DFT results

Co4As3PSeS3 (space group R3) by LDA (remark: doubtful: it includes the strain energy of another functional's geometry) => energy of mixing ΔE_mix (reference states: Co4P4SeS3 and Co4As4SeS3, both in space group R3) -3.184 meV/atom